DFT results

Compound  System  Theory  Remark  Result
Si0.5Ge0.5(100)-(2×1), with one Cl on each dimer atom  etch step (*Ge)2SiCl2 + H(g) → (*Ge)SiHCl2 + *Ge• (H• breaking the Si-Ge back bond, from the Si side; once the site has reacted with 1 Cl2), at a site with one Si that starts bonded to Cl at 2.03, Cl at 2.09, Ge at 2.37 and Ge at 2.43 Å, whose 2.43 Å bond breaks, 1.22 nm² cell  rev-vdW-DF2//r²SCAN+rVV10  not checked against measurements; includes the strain of a crowded layer; one random arrangement of the alloy  adsorption energy ΔE_ads of the unreacted species (more negative = more strongly bound) -0.07 eV; ΔE_rxn from isolated reactants to product -1.68 eV; reaction energy at the most favourable site found (product relative to separated reactants) -2.31 eV
Si(100)-(2×1) with a monolayer of hydrogen (one H on every dimerized Si)  reaction Si-H* + La(iPrCp)3 → Si-La(iPrCp)2* + iPrCpH (ligand exchange on a hydrogen-ended surface), simulation cell of area 1.18 nm²  r²SCAN+rVV10  not checked against measurements  binding energy of the reactant to the surface (negative if bound) -0.98 eV; reaction energy from separated reactants to separated products 0.74 eV; energy of reaction ΔEr at the most favourable site studied (reactants and products both separated) 0.63 eV; energy of the adsorbed products relative to the separated reactants, prior to desorption 0.14 eV; ΔE_des (gaseous product) 0.60 eV
α-cristobalite SiO2(101) surface with 4.9 single silanol groups/nm²  reaction O-SiH3* + HCOOH → O-SiH2(O2CH)* + H2 (co-reactant's ligand exchange; following O-H* + SiH3(NiPr2) → O-SiH3* + HNiPr2; the grafted Si is bonded to one O of the surface), simulation cell of area 1.63 nm²  r²SCAN+rVV10  not checked against measurements  binding energy of the reactant to the surface (negative if bound) -0.78 eV; reaction energy from separated reactants to separated products -0.91 eV; energy of reaction ΔEr at the most favourable site studied (reactants and products both separated) -1.28 eV; energy of the adsorbed products relative to the separated reactants, prior to desorption -0.95 eV; ΔE_des (gaseous product) 0.04 eV
clean MgO(100)  ligand transfer O* + SOBr2 → O-SOBr* + Br*, which hands Br to a top Mg atom (originally bonded to 5 O), cell area 1.41 nm²  HSE06-D3(BJ)//r²SCAN+rVV10  not checked against measurements  adsorption energy E_ads prior to reaction, with negative values for exothermic adsorption -2.15 eV
clean AlN(10-10)  reaction Ti(NMe2)4 → Ti(NMe2)3* + NMe2* (dissociative adsorption), surface supercell of 0.93 nm²  r²SCAN+rVV10  not checked against measurements  E_ads of the unreacted molecule (negative = bound) -4.70 eV; energy of reaction, from isolated reactants to product -4.92 eV
hydroxylated wz-ZnO(0001) with 5.6 bridging OH per nm²  reaction O-Sn(NMe2)3* + H2O → O-Sn(NMe2)2(OH)* + HNMe2 (co-reactant's ligand exchange; following O-H* + Sn(NMe2)4 → O-Sn(NMe2)3* + HNMe2; the grafted Sn is bonded to one O and one OH of the surface), surface supercell of 1.08 nm²  r²SCAN+rVV10  not checked against measurements; the polar slab has an unscreened field  E_ads of the unreacted molecule (negative = bound) -1.30 eV; reaction energy from separated reactants to separated products -0.15 eV; energy of reaction from isolated reactants to isolated products, at the best site identified -0.81 eV; ΔE_rxn from the separated reactants to the adsorbed products, prior to desorption -1.26 eV; energy required to desorb the gaseous product 1.11 eV
fluorine-terminated bixbyite-type In2O3(111) with a F surface density of 3.4 nm⁻²  ligand transfer F* + HI → I* + HF, which hands I to a top In atom (originally bonded to 3 O and 3 F), cell area 1.78 nm²  rev-vdW-DF2//r²SCAN+rVV10  not checked against measurements; the reagent may bind far more strongly at the surface's O  adsorption energy E_ads prior to reaction, with negative values for exothermic adsorption -0.25 eV
hydroxylated (001) surface of anatase TiO2, bearing 4.7 terminal OH groups per square nanometre  reaction O-Ti(OMe)3* + H2O → O-Ti(OH)(OMe)2* + MeOH (co-reactant's ligand exchange; following O-H* + Ti(OMe)4 → O-Ti(OMe)3* + MeOH; the grafted Ti is bonded to one O and one OH of the surface), surface supercell of 1.28 nm²  HSE06-D3(BJ)//r²SCAN+rVV10  not checked against measurements  E_ads of the unreacted molecule (negative = bound) -0.71 eV; reaction energy from separated reactants to separated products 0.53 eV; energy of reaction from isolated reactants to isolated products, at the best site identified 0.14 eV; ΔE_rxn from the separated reactants to the adsorbed products, prior to desorption 0.08 eV; energy required to desorb the gaseous product 0.45 eV
uncovered Al(111) surface  reaction ZnEt2 → ZnEt* + Et* (dissociative adsorption), surface supercell of 1.10 nm²  rev-vdW-DF2//r²SCAN+rVV10  not checked against measurements  E_ads of the unreacted molecule (negative = bound) -0.61 eV; energy of reaction, from isolated reactants to product -1.08 eV
clean GaN(10-10) surface under +1.5% in-plane strain  reaction NH3(g) → NH2* + H* (dissociative adsorption; NH2 goes to the Ga atom and H to the N atom) at two bonded surface atoms (bare Ga and bare N), surface supercell of 1.35 nm²  RPBE//r²SCAN+rVV10  not checked against measurements  E_ads of the unreacted molecule (negative = bound) -1.01 eV; energy of reaction, from isolated reactants to product -1.36 eV
hydroxylated monoclinic ZrO2(-111), with 4.5 bridging OH per nm²  reaction O-H* + AlMe2(OiPr) → O-AlMe(OiPr)* + CH4 (first ligand exchange), 1.33 nm² cell  HSE06-D3(BJ)//r²SCAN+rVV10  not checked against measurements; includes a rearrangement of the surface  binding energy of the reactant to the surface (negative if bound) -3.40 eV
bare Ge(100), with buckled dimers (p(2×2))  reaction H2S → SH* + H* (dissociative adsorption), surface supercell of 1.28 nm²  HSE06-D3(BJ)//r²SCAN+rVV10  not checked against measurements  E_ads of the unreacted molecule (negative = bound) -0.84 eV; energy of reaction, from isolated reactants to product -1.52 eV; reaction energy relative to the separated reactants, product at the best site found -1.74 eV
β-Si3N4(0001) slab with 6.0 NH2 and 6.0 NH surface sites per nm²  reaction B-N-H* + BCl3 → B-N-BCl2* + HCl (next cycle's ligand exchange; following N-H* + BCl3 → N-BCl2* + HCl and then N-BCl2* + NH3 → N-BCl(NH2)* + HCl and then N-BCl(NH2)* + NH3 → N-B(NH2)2* + HCl; the grafted B is bonded to one NH of the surface), simulation cell of area 1.50 nm²  HSE06-D3(BJ)//r²SCAN+rVV10  not checked against measurements  binding energy of the reactant to the surface (negative if bound) -1.66 eV; reaction energy from separated reactants to separated products -0.73 eV; energy of the adsorbed products relative to the separated reactants, prior to desorption -1.56 eV; ΔE_des (gaseous product) 0.83 eV
bare α-Al2O3(0001)  reaction SiH2(NEt2)2 → SiH2(NEt2)* + NEt2* (dissociative adsorption), simulation cell of area 1.37 nm²  rev-vdW-DF2//r²SCAN+rVV10  not checked against measurements  binding energy of the reactant to the surface (negative if bound) -3.15 eV; reaction energy ΔEr with respect to the isolated reactants -1.69 eV; ΔE from the isolated reactants to the product at the lowest-energy site found -1.84 eV
GaAs(111)B-2×2 free of foreign adsorbates  reaction AsH2C(CH3)3(g) → AsHC(CH3)3* + H* (dissociative adsorption) at two atoms of one trimer (bare As and bare As), surface supercell of 1.66 nm²  rev-vdW-DF2//r²SCAN+rVV10  not checked against measurements  E_ads of the unreacted molecule (negative = bound) -0.38 eV; energy of reaction, from isolated reactants to product -0.37 eV
otherwise clean InN(11-20) surface  reaction NH3(g) + CH3* → NH2* + CH4(g) (exchange with a surface group; the molecule's H atom bonds to the surface group's C atom, and the rest of the molecule stays on the surface) at a surface In atom, with an H-terminated N neighbour, 1.40 nm² supercell  ωB97M-V//r²SCAN+rVV10  not checked against measurements  E_ads of the unreacted molecule (negative = bound) -1.61 eV; reaction energy from separated reactants to separated products 0.02 eV; ΔE_rxn from the separated reactants to the adsorbed products, prior to desorption -0.20 eV; energy required to desorb the gaseous product 0.22 eV
clean NiAl(110)  etch step CH3Cl(g) → CH3 (on 1 Al) + Cl (on 1 Al and 2 Ni) (CH3Cl breaking its C-Cl bond), cell area 0.92 nm²  r²SCAN+rVV10  not checked against measurements  adsorption energy E_ads prior to reaction, with negative values for exothermic adsorption -0.35 eV; reaction energy referenced to the separated reactants -1.23 eV; ΔE of the same dissociation (separated reactants → most stable product found, not necessarily bonded as written) -1.44 eV
uncovered Cu(111) surface  reaction Ni(CO)4 → Ni(CO)3* + CO* (dissociative adsorption), surface supercell of 0.88 nm²  RPBE//r²SCAN+rVV10  not checked against measurements  E_ads of the unreacted molecule (negative = bound) 0.83 eV; energy of reaction, from isolated reactants to product 0.66 eV; reaction energy relative to the separated reactants, product at the best site found 0.23 eV
α-AlF3(01-12) with one added AlF3 unit  ligand transfer F* + Al(CH3)3 → CH3* + AlF(CH3)2, which hands CH3 to the added Al atom (originally bonded to 5 F; already with 2 CH3 in place of as many F), 1.92 nm² cell  ωB97M-V//r²SCAN+rVV10  not checked against measurements  adsorption energy E_ads prior to reaction, with negative values for exothermic adsorption -1.93 eV; energy change of reaction at infinite separation of reactants and products, using the lowest-energy form of the surface found 0.83 eV
diamond(111) with full H coverage, i.e. one H for each top C atom  reaction C-H* + ZnEt2 → C-ZnEt* + C2H6 (ligand exchange on a hydrogen-ended surface), surface supercell of 0.88 nm²  HSE06-D3(BJ)//r²SCAN+rVV10  not checked against measurements  E_ads of the unreacted molecule (negative = bound) -0.53 eV; reaction energy from separated reactants to separated products -0.24 eV; ΔE_rxn from the separated reactants to the adsorbed products, prior to desorption -0.50 eV; energy required to desorb the gaseous product 0.26 eV
hydroxylated rutile SnO2(110), with 4.7 terminal OH and 4.7 bridging OH per nm²  reaction O-H* + SnMe4 → O-SnMe3* + CH4 (first ligand exchange), 1.29 nm² cell  ωB97M-V//r²SCAN+rVV10  not checked against measurements; sensitive to the slab's thickness  E_ads of the unreacted molecule (negative = bound) -0.49 eV; reaction energy from separated reactants to separated products -1.15 eV; ΔE_rxn from the separated reactants to the adsorbed products, prior to desorption -1.35 eV; energy required to desorb the gaseous product 0.20 eV
hydrogen-terminated Si(111) surface  reaction Cl(g) + H* → HCl(g) (abstraction by a radical) at a surface Si atom, simulation cell of area 1.15 nm²  r²SCAN+rVV10  not checked against measurements; other bonds change too; the surface has already gained unpaired spins  binding energy of the reactant to the surface (negative if bound) -1.57 eV
MgCl2 (10-14)  ligand transfer Cl* + SiI(CH3)3 → I* + SiCl(CH3)3, which hands I to a top Mg atom (originally bonded to 5 Cl), cell area 1.56 nm²  r²SCAN+rVV10  not checked against measurements  adsorption energy E_ads prior to reaction, with negative values for exothermic adsorption -0.63 eV; reaction energy from the separated reactants to the separated products -0.01 eV; ΔE_rxn (separated reactants → adsorbed products, before desorption) 0.00 eV
bare m-WO3(001)  reaction TiCl4 → TiCl3* + Cl* (dissociative adsorption), surface supercell of 1.08 nm²  RPBE//r²SCAN+rVV10  not checked against measurements  E_ads of the unreacted molecule (negative = bound) 0.59 eV; energy of reaction, from isolated reactants to product 1.02 eV; reaction energy relative to the separated reactants, product at the best site found 1.47 eV